Computed values

| formula | symmetry | case | method | result |
|---|---|---|---|---|
| monoclinic HfO2 | P21/c | S on O's site next to W on Hf's site, charge 0, spin 1, on the O site with 3 Hf at a mean 2.08 Å, about C1 symmetry, nucleus: W with 6 O at 2.07 to 2.18 Å and 1 S at 2.28 Å, part of the defect and with the most spin | r²SCAN on HSE06 geometries | spin density integrated over the atom's Voronoi cell 1.432 electrons |
| 3C-carborundum | #216 | Ni substituting for Si (Ni_Si), 3C polytype, charge +1, spin 1/2, about C3v symmetry, nucleus: Ni with 4 C at 1.92 to 1.93 Å, part of the defect and with the most spin | DFT-HSE06 | spin density integrated over the atom's Voronoi cell 0.754 electrons; s-orbital spin population in the atom's PAW sphere 0.003 electrons; spin-up minus spin-down p occupation in the atom's PAW sphere 0.034 electrons; integrated d spin density inside the atomic PAW sphere 0.660 electrons |